Within GFN1-xTB (tight binding), rhombohedral TiSi6C7 (R3m) (biaxially strained by -1.5% in the (0001) plane) (remark: doubtful: the gap is so narrow that the bands may be inverted) is found to have a hole mass (harmonic mean over directions) of 1.395 m_e.
Within DFT (r2SCAN), trigonal MgCd5S6 (magnesium cadmium sulfide) (P31m) (under uniaxial strain of +2% in the [0001] direction) is found to have a hole mass (harmonic mean over directions) of 0.485 m_e, an energy relative to the unstrained cell of 1.915 meV/atom and a uniaxial stress, positive in tension of 1.356 GPa.
monoclinic Pb8SeTe7 (C2/m) (under uniaxial strain of +1.6% in the [010] direction) was studied in DFT (LDA), where its hole mass (harmonic mean over directions) equals 0.076 m_e, its energy relative to the unstrained cell equals 1.417 meV/atom and its uniaxial stress, positive in tension equals 0.904 GPa.
Within PBE+D3(BJ), trigonal Mg6Cd2S5Se3 (P3m1) (biaxially strained by +1.5% in the (0001) plane) is found to have a hole mass (harmonic mean over directions) of 0.458 m_e.